| formula | space group | method | result |
|---|---|---|---|
| CuV2F12 | P-1, #2 | r²SCAN+rVV10 | elastic constant C45 -2.9 GPa; elastic constant C46 2.2 GPa; elastic constant C56 -3.3 GPa |
| Pt2B | Fddd | r²SCAN | D(EF) with spin-orbit interaction 0.28 per eV per atom; cohesive energy Ec including the spin-orbit interaction 5.73 eV atom⁻¹ |
| K2Mg(CO3)2 | R-3m, #166 | r²SCAN | elastic constant C11 179 GPa; elastic constant C12 55.3 GPa; elastic constant C13 31.8 GPa; elastic constant C33 64.1 GPa; elastic constant C44 9.7 GPa; elastic constant C14 0.8 GPa |
| RbAu2As | Cmcm, #63 | r²SCAN+rVV10 | E(VB) − E(VB−1) 0.00 eV |
| Tl5AtF8 | I-4 | r²SCAN | closest At–F contact distance 2.11 Å; closest Tl–F contact distance 2.47 Å |
| CsFe2SnCl8 | C2/m, #12 | r²SCAN+U+rVV10 | Cs 5p electron count per atom (filled states) 6.0; band center ε_5p − EF of occupied Cs states -7.58 eV; Fe 3d electron count per atom (filled states) 6.0; band center ε_3d − EF of occupied Fe states -5.53 eV; Sn 5s electron count per atom (filled states) 2.0; band center ε_5s − EF of occupied Sn states -5.66 eV |
| Cs2TiO2S | Cmcm, #63 | HSE | calculated Eg 3.77 eV |
| CaY2Sc | P4/mmm, #123 | r²SCAN | average volume of calcium atoms by Bader partitioning 21.2 Å³; average volume of yttrium atoms by Bader partitioning 38.9 Å³; average volume of scandium atoms by Bader partitioning 35.7 Å³ |
| RbHg2UCl6 | P-3m1, #164 | r²SCAN+rVV10 | closest U–Cl contact distance 2.53 Å; closest Rb–Cl contact distance 3.29 Å; closest Hg–Cl contact distance 3.91 Å |
| Rb3Pa3TiS8 | R-3m, #166 | r²SCAN+rVV10 | formation energy per atom -1.73 eV atom⁻¹ |
| La3RhIn5 | P-62m, #189 | r²SCAN | avg. Im ε_inter for λ from 800 to 2500 nm 29 |
| Co2Ni3Pt3 | Pmmm, #47 | r²SCAN | calculated band-gap energy (incl. SOC) 0.00 eV |